RPBE gives Ru in #225 (one-dimensional strain normal to (111), laterally clamped) (remark: past the first instability in r2SCAN) a true tensile stress σ at ε = 24% of 46.5 GPa.

RPBE gives GaSb in #216 (one-dimensional strain normal to (111), laterally clamped) a true tensile stress σ at ε = 1.2% of 0.99 GPa, a true tensile stress σ at ε = 3% of 2.39 GPa, a true tensile stress σ at ε = 6% of 4.35 GPa, a true tensile stress σ at ε = 9% of 5.83 GPa, a true tensile stress σ at ε = 12% of 6.79 GPa and a true tensile stress σ at ε = 15% of 7.02 GPa.